optB88-vdW gives NiSiO3 (C2/c) (remark: doubtful) a hole conductivity effective mass (directional harmonic mean) of 2.276 m₀. DFT-r2SCAN gives a (010)-oriented La5YSb6 surface (C2/m) (20.4 Å film) a surface formation energy of 1.01 J m⁻². DFT-PBEsol gives the (001) surface of AuSn3Sb (P21/c) (5.9 Å film) a vacuum work function of 4.14 eV. DFT-HSE06 gives a (100)-oriented CsNaPo surface (P4/nmm) (13.4 Å film) an E_vac − E_CBM of 2.16 eV. DFT-PBEsol predicts that a (100)-oriented Cd3Zn2Se2Te3 surface (Imm2) (6.5 Å film) has an E_vac − E_CBM of 3.92 eV. DFT-PBEsol gives a (110)-oriented Heusler MnFe2Al surface (4.0 Å film) (remark: not the ground state) a vacuum work function of 4.73 eV. PBEsol+SOC gives a (110)-oriented film of CeAl (about 9 Å thick) a magnetic moment per atom of 0.41 μ_B/atom. HSE12s gives neutral antisite Zn on the As sublattice (Zn_{As}) (4-fold site) in Ba2Pd4ZnAs3 (P-4m2) (30-atom cell) a density of states within about 0.4 eV of the Fermi energy of 0.427 states/eV per atom.